Calculated properties

According to TASK, O vacancy near the amorphous SiO2/amorphous InGaZnO4 interface (model 2) (layer: amorphous InGaZnO4, distance from interface 1: 5.2 Å, bonded atoms: 1 Ga + 1 In + 2 Zn) (remark: one site in one model; shallow levels aren't counted; a nearby site is lower; a lower state of another sort isn't counted; a lower structure may be missing) has an equilibrium charge state for EF = E_VBM of a-InGaZnO4 of 2 e and a most stable charge state when EF lies at the CBM of a-InGaZnO4 of 0.00 e.
According to r2SCAN-D4//ωB97X-D3(BJ), the gas-phase electron-impact dissociative ionization MnH(CO)3 + e⁻ → H⁺ + Mn(CO)3 + 2e⁻ (remark: not checked against measurements; a ground state's spin is unsure) has a minimum energy thermochemically required for the reaction at 0 K of 16.07 eV.
According to r2SCAN+rVV10, the etch step (*O)Si(OH)3 + H2O(g) + H2O(g) → *OH + H2O(g) + Si(OH)4(g) (H2O breaking the last Si-O back bond, with a second H2O as the proton's relay; once the site has reacted with 2 H2O) on hydroxylated α-cristobalite SiO2(101) surface with a single-silanol density of 4.9 OH/nm² (simulation cell with a 1.63 nm² cross-section parallel to the surface) (remark: this method missed its lab check on barriers; a higher saddle may lie on the way; the saddle covers only a later part of the step) has a forward activation barrier starting from the adsorbed reactant of 2.34 eV and a transition state energy with respect to the separated reactants of 0.82 eV.
At the HSE06-D3(BJ)//r2SCAN+rVV10 level, the reaction O-H* + O-SiH2(NHtBu)* → (O)2SiH2* + tBuNH2 (later ligand exchange; following O-H* + SiH2(NHtBu)2 → O-SiH2(NHtBu)* + tBuNH2; the grafted Si is bonded to one O of the surface) on a-InGaZnO4 surface, OH coverage 6.9 nm⁻² (cell cross-section 1.16 nm² parallel to the surface) (remark: not checked against measurements; may be largely strain; one patch of a glass that a learned potential made; other bonds change too) shows an overall reaction energy, products separated of 1.33 eV and a desorption energy of the volatile product of 0.73 eV.
At the B2GP-PLYP-D3(BJ)//ωB97X-D3(BJ) level, the gas-phase electron-impact dissociative ionization MoFCl5 + e⁻ → Cl⁺ + MoFCl4 + 2e⁻ (remark: not checked against measurements) shows a minimum energy thermochemically required for the reaction at 0 K of 14.52 eV.
According to PBEsol, polar orthorhombic (Pca21) Hf0.5Zr0.5O2 with Ge on 6.25% of the cation sites ((001) film at -1% biaxial strain, one quasi-random Hf15Zr15Ge2O64 cell, single domain, axis 1 the long one and 3 along the polarization as counted from fluorite) (remark: not checked against measurements) has a stiffness coefficient C44 of 83 GPa, a stiffness coefficient C55 of 78 GPa and a stiffness coefficient C66 of 121 GPa.
At the HSE06-D3(BJ)//r2SCAN+rVV10 level, the ligand transfer F* + Si(CH3)4 → CH3* + SiF(CH3)3, which hands CH3 to a top Ti atom (originally bonded to 4 O and 2 F) on anatase TiO2(101) fluorinated to 10.3 F per nm² (simulation cell with a 1.16 nm² cross-section parallel to the surface) (remark: not checked against measurements) shows an E_ads before reaction (negative = bound) of -0.45 eV, a reaction energy from the separated reactants to the separated products of 0.20 eV, a ΔE_rxn (separated reactants → adsorbed products, before desorption) of -0.24 eV and an energy to desorb the gaseous product of 0.44 eV.
According to r2SCAN+rVV10, substitutional La on the Hf site with a paired O vacancy at the 180° domain boundary on the (010) plane in polar Pca2₁ HfO2 (tetragonal mode flipped at the wall with zero polar-layer shift (local Pbca stacking), total defect charge +1, sites (0, 0, 0) and (-0.25, -0.25, -0.25) of the nonpolar prototype cell, 3-fold O site, areal pair density 1/(53 Å²)) (remark: not checked against measurements; the defect changes its form as the wall passes; uncorrected for its images' field, which can attract the wall) has an absolute value of the defect energy difference between the two domains of 1.281 eV.